r2SCAN+rVV10 gives K3TlNp2Se6 in C2/m a computed band gap of 0.46 eV.